Within DFT (r2SCAN), ordered Ba0.5Sr0.375Ca0.125 [C2/m, no. 12] is found to have a computed bandgap energy of 0.0 eV. Within DFT (r2SCAN), Mg3Cu8Ag [P3m1, no. 156] is found to have a computed bandgap energy of 0.0 eV. Within hybrid DFT (HSE06), Ce2Co2Ge2C [C2/m] is found to have a computed bandgap energy of 0.0 eV. Within DFT (r2SCAN), La7IrPt4 [Cm] is found to have a computed bandgap energy of 0.0 eV. Within DFT (r2SCAN), Sc2RuP [Amm2, no. 38] is found to have a computed bandgap energy of 0.0 eV. KNaIn2Br6 [R3, no. 146] was studied in hybrid DFT (HSE06), where its computed bandgap energy equals 2.2 eV. Within DFT (r2SCAN), Cu8Zn2Ge [C2/m, no. 12] is found to have a computed bandgap energy of 0.0 eV. La2AlGe6 [C2/m] was studied in DFT (r2SCAN), where its computed bandgap energy equals 0.0 eV. Rb5SbS4Br2 [Amm2, no. 38] was studied in hybrid DFT (HSE06), where its computed bandgap energy equals 3.5 eV. CuSeO3 [C2/m] was studied in r2SCAN+U+rVV10, where its computed bandgap energy equals 1.8 eV. Experiment gives CuSeO3 (phase not stated) a band gap of 3.9 eV. Rb3Np3SnSe8 [P2/m, no. 10] was studied in hybrid DFT (HSE06), where its computed bandgap energy equals 0.0 eV. Within hybrid DFT (HSE06), Li3Tl3CdCl8 [R-3m, no. 166] is found to have a computed bandgap energy of 2.9 eV. Within hybrid DFT (HSE06), Na3ScAl2Se6 [C2/m, no. 12] is found to have a computed bandgap energy of 2.5 eV. Within hybrid DFT (HSE06), K2[B(OH)3](C2O4) [Pnma] is found to have a computed bandgap energy of 5.3 eV. FeNbS5 [P2_1/m, no. 11] was studied in hybrid DFT (HSE06), where its computed bandgap energy equals 0.0 eV. Within hybrid DFT (HSE06), Li2BaTiSe4 [I-42m, no. 121] is found to have a computed bandgap energy of 2.5 eV. AuGaGe [F-43m, no. 216] was studied in DFT (r2SCAN), where its computed bandgap energy equals 0.0 eV. Within hybrid DFT (HSE06), LiBC4O8 [Pnma, no. 62] is found to have a computed bandgap energy of 5.3 eV. Within hybrid DFT (HSE06), Cs2HgTe2 [I4/mmm, no. 139] is found to have a computed bandgap energy of 2.4 eV. Within r2SCAN+rVV10, Na2SrThSe4 [P2/m, no. 10] is found to have a computed bandgap energy of 2.3 eV. AuZr6N4 [Cmcm] was studied in hybrid DFT (HSE06), where its computed bandgap energy equals 0.0 eV. Within DFT (r2SCAN), BaNiSi2 [R-3m, no. 166] is found to have a computed bandgap energy of 0.0 eV. Within DFT (r2SCAN), Rh6In3Sn2B2 [P-62m, no. 189] is found to have a computed bandgap energy of 0.0 eV. CmTe2O5Br [I4/mmm, no. 139] was studied in hybrid DFT (HSE06), where its computed bandgap energy equals 3.6 eV. Within hybrid DFT (HSE06), C18H6F18N2 [P-1] is found to have a computed bandgap energy of 4.0 eV. Within hybrid DFT (HSE06), AgCoSe2 [R-3m, no. 166] is found to have a computed bandgap energy of 0.6 eV. Within hybrid DFT (HSE06), K4MgW3O12 [P-1] is found to have a computed bandgap energy of 6.4 eV. Within r2SCAN+rVV10, Sr2InGeSe5 [Cmc21] is found to have a computed bandgap energy of 0.0 eV. Within hybrid DFT (HSE06), K3PmY2Te6 [C2/m, no. 12] (remark: 4f levels left out) is found to have a computed bandgap energy of 1.9 eV. Within hybrid DFT (HSE06), C15H8BrCl2FO [Pc, no. 7] is found to have a computed bandgap energy of 3.3 eV. La2MgN2 [I4/mmm, no. 139] was studied in DFT (r2SCAN), where its computed bandgap energy equals 0.0 eV. Within hybrid DFT (HSE06), CsKNa2Te2 [P4mm] is found to have a computed bandgap energy of 2.7 eV.